DFT results

formula & system & theory & remark & result \\
\hline
amorphous In-Ga-Zn-O (In:Ga:Zn = 1:1:2) & O atom (neighbours Ga at 1.88 Å (which has 4 O), Zn at 2.06 Å (4 O), In at 2.15 Å (6 O), In at 2.44 Å (6 O)), quenched, defect-free, sample ID 5 & r2SCAN & not checked against measurements; a learned potential made the glass & initial-state O 1s binding-energy shift (relative to its element's mean in the defect-free film) 0.26 eV \\
low-density non-crystalline InGaZnO$_{4}$ (mass density 4.75 g/cm³) & O atom (bonded to 1 In and 3 Ga; to 1 In and 2 Ga without the defect; 2.81 Å from the defect) at an O vacancy holding one H (charge -1; as H on metal; the missing O was bonded to 2 In, 1 Ga and 1 Zn; nearest metals Zn at 2.1 Å, Ga at 2.2 Å, In at 2.6 Å, Ga at 3.2 Å and In at 3.2 Å) & r2SCAN & not checked against measurements; a learned potential made the glass; it may ionize in a larger cell; metals trap two of the electrons, and in HSE06 such forms are almost never as stable as charge +1; includes a lasting rearrangement of the glass; without the cell's charged background, about 0.2 eV higher per unit of positive charge; with the core hole its sign may differ & initial-state O 1s binding-energy shift (relative to its element's mean in the defect-free film) -0.13 eV; initial-state O 1s binding-energy shift (relative to the same atom without the defect) -0.19 eV \\
amorphous In-Ga-Zn-O (In:Ga:Zn = 1:1:4) & O atom (bonded to 1 Ga and 3 Zn; 2.68 Å from the defect) at an O vacancy holding two H (charge 0; as two H on metals; the missing O was bonded to 2 Ga and 1 Zn; nearest metals Zn at 1.9 Å, Ga at 1.9 Å, Ga at 2.1 Å, Ga at 3.0 Å and Ga at 3.1 Å) & r2SCAN & not checked against measurements; a learned potential made the glass; includes a lasting rearrangement of the glass; with the core hole its sign may differ & initial-state O 1s binding-energy shift (relative to its element's mean in the defect-free film) 0.20 eV; initial-state O 1s binding-energy shift (relative to the same atom without the defect) -0.09 eV \\